C5 Ca2 Ni3 Sr2 (No. 12) was studied in DFT-r2SCAN, where its mean interband ε2 from 800 to 2500 nm equals 12.
As7 Co12 Sc2 (No. 174) was studied in DFT-r2SCAN, where its resistivity times mean free path along worst axis equals 48.4 ×10⁻¹⁶ Ω m² and its spin polarisation of current equals 62 %.